DFT results

When I<sub>3</sub>Li<sub>6</sub>N in P-3m1 is calculated with PBEsol+D3(BJ), the calculated smallest direct gap is 2.368 eV.
We ran DFT-r2SCAN on Cu2ZnGeTe4 in I-4 (-1% uniaxial strain along [100]) (remark: doubtful: the gap is so narrow that the bands may be crossed or inverted) and found that its calculated smallest direct gap is 0.185 eV.
We ran DFT (LDA) on ordered AlP<sub>0.5</sub>As<sub>0.5</sub> in P-4m2 (P = 4 GPa) and found that its calculated smallest direct gap is 1.264 eV.
When Ag<sub>2</sub>BiCl<sub>6</sub>Tl in R3 (ε<sub>biax</sub> = +2% in the (0001) plane) is calculated with DFT-HSE06, the calculated smallest direct gap is 4.106 eV.
We ran BEEF-vdW on KLaO<sub>6</sub>Ti<sub>2</sub> in Imm2 and found that its calculated smallest direct gap is 2.089 eV.
When Sr6S5Se in C2/m is calculated with r2SCAN+D3(BJ)-ATM, the calculated smallest direct gap is 3.249 eV.
We ran DFT-HSE06 on RbRhTe<sub>2</sub> in R-3m and found that its calculated smallest direct gap is 1.266 eV.
We ran HLE17 on SrMg5Sb4 in P-3m1 and found that its calculated smallest direct gap is 1.629 eV.
We ran DFT-PBEsol on Te2SeSO8 in #8 ((010)-plane biaxial strain: +3%) and found that its calculated smallest direct gap is 3.041 eV.
We ran HSE06+D3(BJ) on Hf2PtS5Se in P3m1 (+1% uniaxial strain along [1-100]) and found that its calculated smallest direct gap is 1.912 eV, its energy relative to the unstrained cell is 1.009 meV/atom and its uniaxial stress, positive in tension is 1.601 GPa.
We ran r2SCAN0 on LiHfPdGa in F-43m and found that its calculated smallest direct gap is 2.611 eV.
We ran vdW-DF3-opt2 on GeSi2 in P-3m1 (at 1 GPa) and found that its calculated smallest direct gap is 1.141 eV.